According to derived from Eliashberg theory (on r²SCAN's linear response, with PBEsol's spin-orbit correction), HfGe (space group Cmcm) (spin-orbit: if heavy) has a depairing current density without defects of 0.00 MA/cm². According to at 0 K, the Pockels tensor, NaVO3 (space group R-3) has a largest clamped Pockels coefficient r of 0.00 pm/V, a clamped n³r over the permittivity along the field in the best direction of 0.00 pm/V and a largest clamped n³r of 0.00 pm/V. According to r²SCAN+rVV10, Sn6Hg (space group Cmcm) has a formation energy of 0.1 eV/atom. According to DFT (r2SCAN), Ni2NbZr3 (space group Fd-3m) (spin-orbit: if heavy) has a logarithmic mean energy of the phonons that couple in r2SCAN, with any correction for spin-orbit coupling of 12.5 meV, a London penetration depth without defects in r2SCAN, with any correction for spin-orbit coupling of 139 nm, a coherence length without defects of 8 nm, a spread of the superconducting gap over the Fermi surface in r2SCAN, with any correction for spin-orbit coupling of 25 % and a product of λ and the phonons' mean square energy in r2SCAN, with any correction for spin-orbit coupling of 258 meV². At the Boltzmann equation in PET-MAD, on a structure that the potential relaxed and DFT didn't level, Sr3Rb2Sb4 (space group Pnma) (temperature: 300) shows a share of the lattice thermal conductivity that is tunnelling between modes at 300 K by the Boltzmann equation in a learned potential of 17.36 %, a share of the heat-carrying phonons' scattering that is by four-phonon collisions at 300 K by the Boltzmann equation in a learned potential of 8.3 %, a free path beyond which half of the heat is carried at 300 K by the Boltzmann equation in a learned potential of 21.0 nm, a lattice thermal conductivity along a at 300 K by the Boltzmann equation in a learned potential of 0.84 W/(m K), a lattice thermal conductivity along b at 300 K by the Boltzmann equation in a learned potential of 0.83 W/(m K) and a lattice thermal conductivity along c at 300 K by the Boltzmann equation in a learned potential of 0.83 W/(m K). According to r²SCAN+rVV10, Cd2BiSbI4 (space group P2/m) has a net magnetic moment of 0.0 μB/atom. At the hybrid DFT (HSE06) level, Hg2NaCsF6 (space group Pmc21) shows a calculated least direct gap of 3.07 eV. According to r²SCAN+rVV10, ZnTeSeO5 (space group Cc) has a formation energy of -1.1 eV/atom. According to DFT (r2SCAN), PtOsRe8 (space group P-3m1) has a volume of 15 Å³/atom. According to r²SCAN+rVV10, Sc3CoO6 (space group R-3) has a volume of 11 Å³/atom. At the hybrid DFT (HSE06) level, HfEr2S5 (space group Pnma) (remark: 4f levels left out) shows a calculated band gap of 2.0 eV. At the hybrid DFT (HSE06) level, Ta3CaON5 (space group Ama2) shows a volume of 12 Å³/atom. At the strained cells' levels (r²SCAN, without spin-orbit coupling) level, cinnabar-type mercury(II) selenide (temperature: 600, bands: hse06, carriers: electrons, doping: 19) shows an electrons' deformation potential of 1.6 eV. At the Boltzmann equation in the hybrid HSE06 level, SiB2O5 (space group C2) (temperature: 300) shows a mean lattice thermal conductivity at 300 K by the Boltzmann equation in HSE06 of 37.87 W/(m K), a lattice thermal conductivity in HSE06 at 300 K in the worst direction of 26.7 W/(m K), a ratio of the best direction's lattice thermal conductivity to the worst's at 300 K by the Boltzmann equation in HSE06 of 1.80, a mean width of the phonons, as a share of their frequency, at 300 K by the Boltzmann equation in HSE06 of 0.46 % and a share of the lattice thermal conductivity that is tunnelling between modes at 300 K by the Boltzmann equation in HSE06 of 0.68 %. According to r²SCAN+D4, HfTiTe (space group P4/nmm) (remark: the magnetic order is undecided) has a largest atomic moment of 0.34 μB, a magnetisation of 0.00 T, a size of the spin polarisation at Fermi level of 0.00 % and a lead of parallel spins over the best other order of -1.5 meV per magnetic atom. According to r²SCAN, with independent particles, SrAg4In8 (space group I4/mmm) has a film's extinction coefficient k at 193 nm of 1.55, a film's refractive index n at 193 nm of 0.56 and a thickness for an optical density of 3 at 193 nm of 76 nm. At the Boltzmann equation in r²SCAN+U level, manganese(II) aluminate spinel (temperature: 300) shows a mean width of the phonons, as a share of their frequency, at 300 K by the Boltzmann equation in r2SCAN+U of 1.09 % and a share of the lattice thermal conductivity that is tunnelling between modes at 300 K by the Boltzmann equation in r2SCAN+U of 3.63 %. According to hybrid DFT (HSE06), Hf3Y2N6 (space group C2/m) has a calculated least direct gap of 2.01 eV. According to r²SCAN+rVV10, ZnHgCuAgI6 (space group C2) has a change of the mean refractive index with pressure of 52.79 10⁻³ per GPa, a largest stress-optic coefficient of 91.6 per TPa, a largest acousto-optic figure of merit for longitudinal sound of 156.70 10⁻¹⁵ s³/kg and a largest Brillouin figure n⁷p²/ρv of 1608 10⁻⁹ m² s/kg. At the HSEsol level, AlBe3AsTe3 (space group Pmn21) shows a static dielectric constant of 9. At the DFT (r2SCAN) level, ReZnO3 (space group R32) shows a net magnetic moment of 0.0 μB/atom. At the DFT (PBEsol) level, Y5RhAu9 (space group Cm) shows a resistivity at 300 K of a square wire 8 nm wide of 35.4 μΩ cm. At the DFT (r2SCAN) level, TlRbO2 (space group I-42d) shows a density of 6.65 g/cm³, an energy above competing phases of 40 meV/atom and a cohesive energy of 3.19 eV/atom. According to r²SCAN+rVV10, AlCd3CuTe5 (space group C2221) has a net magnetic moment of 0.0 μB/atom.